Simulation summary

* amorphous Se0.61As0.33Ge0.06: r2SCAN with HSE06's shift (remark: a learned potential made the glass; this method failed a lab check: Tauc gap, between like materials) theoretical Tauc gap energy E_T 1.65 eV
* amorphous silicon aluminum oxynitride (Si0.88Al0.12O0.685N0.837): r2SCAN with HSE06's shift (remark: a learned potential made the glass) theoretical Tauc gap energy E_T 5.27 eV, refractive index at 633 nm 1.805
* amorphous silicon aluminum boron strontium oxynitride (Si0.58Al0.15B0.14Sr0.13O0.69N0.69): r2SCAN with HSE06's shift (remark: a learned potential made the glass) theoretical Tauc gap energy E_T 5.00 eV, refractive index at 633 nm 1.791
* amorphous hafnium lanthanum aluminum oxynitride (Hf0.42La0.3Al0.28O1.374N0.224): r2SCAN with HSE06's shift (remark: a learned potential made the glass) theoretical Tauc gap energy E_T 4.40 eV, refractive index at 633 nm 2.056
* amorphous Te0.51Ge0.18Se0.16Sb0.15: r2SCAN with HSE06's shift (remark: a learned potential made the glass; this method failed a lab check: Tauc gap, between like materials) theoretical Tauc gap energy E_T 0.776 eV
* amorphous Si0.64B0.24Al0.07Mg0.05Ox: r2SCAN with HSE06's shift (remark: a learned potential made the glass) theoretical Tauc gap energy E_T 7.54 eV, refractive index at 633 nm 1.484
* amorphous Hf0.56Zr0.39Al0.05Ox: r2SCAN with HSE06's shift (remark: a learned potential made the glass) theoretical Tauc gap energy E_T 5.27 eV, refractive index at 633 nm 2.115
* amorphous Al0.36Si0.29Ge0.25Li0.1Ox: r2SCAN with HSE06's shift (remark: a learned potential made the glass) theoretical Tauc gap energy E_T 5.33 eV, refractive index at 633 nm 1.581